DFT results

formula & system & theory & remark & zero-point energy correction to the reaction energy from the separated reactants to the separated products [eV] \\
\hline
chlorine-terminated Si(110) surface & reaction BH3(g) + Cl* → BH2* + HCl(g) (exchange with a surface group; the two bonds swap partners) at a surface Si atom, 1.25 nm² cell & r2SCAN+rVV10 & includes the strain of a crowded layer & 0.03 \\